compound	case	theory	remark	common logarithm of the rate in s⁻¹ per empty site for crossing the barrier from the gas at 1 Torr and 25 °C	common logarithm of the rate in s⁻¹ per empty site for crossing the barrier from the gas at 1 Torr and 250 °C	common logarithm of the rate in s⁻¹ per empty site for crossing the barrier from the gas at 1 Torr and 600 °C
α-cristobalite SiO2(101) with 4.9 single silanols per nm²	etch step H(g) → H (on the site's own Si), with the surface's Si-C parted (the first reaction of H• near the Si-O back bond of (*CH2)2(*O)SiF; CH2 in place of two of the site's O neighbours), 1.63 nm² cell	transition-state theory on HSE06-D3(BJ)//r2SCAN+rVV10 with a CCSD(T) cluster correction	this method missed its lab check on barriers; another bond may react more easily; semilocal DFT tends to lower or remove radicals' barriers	-12.0	-4.8	-1.0